We ran r2SCAN+rVV10 on CuHf2Te6 [Pm] and found that its ωp,max is 6.63 eV and its ωp,max/ωp,mid is 8.8. We ran r2SCAN+rVV10 on Hf3Ni2Ge3 [Cmcm] and found that its ωp,max is 3.45 eV and its ωp,max/ωp,mid is 1.1. When LiLaGe2 [Pnma] is calculated with r2SCAN+rVV10, the ωp,max is 2.67 eV and the ωp,max/ωp,mid is 1.6. When Ti3PdN [I4/mcm] is calculated with r2SCAN+rVV10, the ωp,max is 3.30 eV and the ωp,max/ωp,mid is 1.7. We ran r2SCAN+rVV10 on Cs2PtGe [Cmcm] and found that its ωp,max is 2.09 eV and its ωp,max/ωp,mid is 2.5. We ran r2SCAN+rVV10 on Y3RhSi3 [C2/m] and found that its ωp,max is 2.53 eV and its ωp,max/ωp,mid is 1.2. When LuB2C [Pbam] is calculated with r2SCAN+rVV10, the ωp,max is 5.00 eV and the ωp,max/ωp,mid is 1.3. We ran r2SCAN+rVV10 on Lu4ReTe2 [I4/mcm] and found that its ωp,max is 3.94 eV and its ωp,max/ωp,mid is 4.5. When BaInGe5 [Cmc21] is calculated with r2SCAN+rVV10, the ωp,max is 5.20 eV and the ωp,max/ωp,mid is 3.7. We ran r2SCAN+rVV10 on BaMo3S3 [P6_3/m] and found that its ωp,max is 4.50 eV and its ωp,max/ωp,mid is 5.9. When La6Ge2I5Br2 [C2/m] is calculated with r2SCAN+rVV10, the ωp,max is 2.79 eV and the ωp,max/ωp,mid is 3.3. When Sc3ZrC3 [R3c] is calculated with r2SCAN+rVV10, the ωp,max is 2.59 eV and the ωp,max/ωp,mid is 1.2. When Sr4Ga3GeN2 [Pm] is calculated with r2SCAN+rVV10, the ωp,max is 4.18 eV and the ωp,max/ωp,mid is 4.5. When RbZr4S8 [I4/m] is calculated with r2SCAN+rVV10, the ωp,max is 2.85 eV and the ωp,max/ωp,mid is 3.4. We ran r2SCAN+rVV10 on Y10C4I11 [C2/m] and found that its ωp,max is 2.63 eV and its ωp,max/ωp,mid is 5.2. When HfNi4As2 [P42/mnm] is calculated with r2SCAN+rVV10, the ωp,max is 3.95 eV and the ωp,max/ωp,mid is 1.3. We ran r2SCAN+rVV10 on YIrSn [P-62m] and found that its ωp,max is 4.20 eV and its ωp,max/ωp,mid is 1.5. We ran r2SCAN+rVV10 on NbW2Te3 [P21/m] and found that its ωp,max is 2.49 eV and its ωp,max/ωp,mid is 2.0. When LuCo3B2 [P6/mmm] is calculated with r2SCAN+rVV10, the ωp,max is 4.76 eV and the ωp,max/ωp,mid is 1.8. We ran r2SCAN+rVV10 on Pd3Se [I-42m] and found that its ωp,max is 2.61 eV and its ωp,max/ωp,mid is 1.6. When Ba2GeS [Pnma] is calculated with r2SCAN+rVV10, the ωp,max is 1.10 eV and the ωp,max/ωp,mid is 1.6. We ran r2SCAN+rVV10 on SrCaPd2N2 [Pmmm] and found that its ωp,max is 7.90 eV and its ωp,max/ωp,mid is 6.1. We ran r2SCAN+rVV10 on LiZr5Te4 [I-4] and found that its ωp,max is 2.66 eV and its ωp,max/ωp,mid is 1.3. When hexagonal antiperovskite LiBa3N is calculated with r2SCAN+rVV10, the ωp,max is 2.70 eV and the ωp,max/ωp,mid is 1.0.